Q: What does r2SCAN+U+rVV10 give for Fe2PbCl6 [C2/c, no. 15]?
A: The formation energy is -1.17 eV per atom.

Task: estimate the r²SCAN result for Rb2CeNpN4 [P2/m].
Answer: formation energy -1.02 eV per atom

Task: estimate the r²SCAN result for Zn4CuFe [C2/m, no. 12].
Answer: formation energy -0.01 eV per atom

Q: What does r²SCAN give for Au3K2 [Immm, no. 71]?
A: The formation energy is -0.37 eV per atom.